DFT results

reaction Mo(PhEt)2* + O* → Mo(PhEt)* + cyclo[C(CH2CH3)(O)CHCHCHCHCH]* on Mo(321), PhEt: ethylbenzene | harmonic transition-state theory on optB88-vdW//rev-vdW-DF2 (remark: the same calculation in rev-vdW-DF2 missed its lab check on barriers; close to its periodic image, so may depend on the cell's size; the saddle is only one stage's, and another may be higher; DFT didn't follow the whole path) | log10 of the forward rate constant in s⁻¹ (200 °C, per site at unit coverages): -11.4 | log10 of the forward rate constant in s⁻¹ (300 °C, per site at unit coverages): -7.3 | log10 of the forward rate constant in s⁻¹ (400 °C, per site at unit coverages): -4.4 | log10 of the backward rate constant in s⁻¹ (300 °C, per site at unit coverages): 3.7
CH2OH(a) → CHOH(a) + H(a) on the Ir(211) facet | harmonic transition-state theory on RPBE//rev-vdW-DF2 (remark: no saddle, as the path falls straight to the products) | log10 of the forward rate constant in s⁻¹ (200 °C): 12.4 | log10 of the forward rate constant in s⁻¹ (300 °C): 12.5 | log10 of the forward rate constant in s⁻¹ (400 °C): 12.5 | log10 of the backward rate constant in s⁻¹ (300 °C, per site at unit coverages): 6.1
the reaction Ru(dmbd)(CO)3* → Ru(CH3C(CH)C(CH2)CH3)(CO)3* + H* on Ru(10-15), dmbd: 2,3-dimethylbutadiene | harmonic transition-state theory on optB88-vdW//rev-vdW-DF2 (remark: the same calculation in rev-vdW-DF2 missed its lab check on barriers; it probably has a faster way to split) | log10 of the forward rate constant in s⁻¹ (200 °C): 2.2 | log10 of the forward rate constant in s⁻¹ (300 °C): 4.2 | log10 of the forward rate constant in s⁻¹ (400 °C): 5.7 | log10 of the backward rate constant in s⁻¹ (300 °C, per site at unit coverages): -12.5 | log10 of the reaction probability per collision from the gas (300 °C): 0.0
the reaction CH3C* → CH2C* + H* on Rh(111) | harmonic transition-state theory on RPBE//rev-vdW-DF2 | log10 of the forward rate constant in s⁻¹ (200 °C): 2.5 | log10 of the forward rate constant in s⁻¹ (300 °C): 4.3 | log10 of the forward rate constant in s⁻¹ (400 °C): 5.5 | log10 of the backward rate constant in s⁻¹ (300 °C, per site at unit coverages): 7.5
*CH3Br → *CH3 + *Br on the Al/Sc-terminated Al3Sc(111) facet | harmonic transition-state theory on r2SCAN+rVV10//rev-vdW-DF2 (remark: the same calculation in rev-vdW-DF2 missed its lab check on barriers) | log10 of the forward rate constant in s⁻¹ (200 °C): 11.2 | log10 of the forward rate constant in s⁻¹ (300 °C): 11.7 | log10 of the forward rate constant in s⁻¹ (400 °C): 12.0 | log10 of the backward rate constant in s⁻¹ (300 °C, per site at unit coverages): -3.9 | log10 of the reaction probability per collision from the gas (300 °C): 0.0
the reaction Ni(CH2CHCH2)(Cp)* → Ni(CH2CHCH)(Cp)* + H* on Ni-terminated δ-Ni2Si(100) (axes b < a < c) | harmonic transition-state theory on optB88-vdW//rev-vdW-DF2 (remark: the same calculation in rev-vdW-DF2 missed its lab check on barriers) | log10 of the forward rate constant in s⁻¹ (200 °C): 8.6 | log10 of the forward rate constant in s⁻¹ (300 °C): 9.3 | log10 of the forward rate constant in s⁻¹ (400 °C): 9.8 | log10 of the backward rate constant in s⁻¹ (300 °C, per site at unit coverages): 10.6 | log10 of the reaction probability per collision from the gas (300 °C): 0.0
reaction Ti(CH3CH(CH2)CH3)CpCl2* + H* → TiCpCl2* + CH3CH(CH3)CH3* on Al-terminated γ-TiAl(110) | harmonic transition-state theory on r2SCAN+rVV10//rev-vdW-DF2 (remark: the same calculation in rev-vdW-DF2 missed its lab check on barriers; the barrier may be far too high, as the path may not begin at the reactant's lowest pose; the slab's lower magnetic state isn't used) | log10 of the forward rate constant in s⁻¹ (200 °C, per site at unit coverages): -2.7 | log10 of the forward rate constant in s⁻¹ (300 °C, per site at unit coverages): 0.1 | log10 of the forward rate constant in s⁻¹ (400 °C, per site at unit coverages): 2.1
reaction C2* → 2 C* on Mo/N-terminated β-Mo2N(001) | harmonic transition-state theory on rev-vdW-DF2 (remark: this method missed its lab check on barriers; the saddle has no imaginary mode on a rigid slab; a lower path, on which other bonds change too, may exist) | log10 of the forward rate constant in s⁻¹ (200 °C): -6.5 | log10 of the forward rate constant in s⁻¹ (300 °C): -3.1 | log10 of the forward rate constant in s⁻¹ (400 °C): -0.7 | log10 of the backward rate constant in s⁻¹ (300 °C, per site at unit coverages): -16.8